According to DFT (r2SCAN), CaPd$_3$Bi (Imma, orthorhombic) has a closest Pd–Bi contact distance of 2.71 Å and a closest Ca–Pd contact distance of 2.86 Å.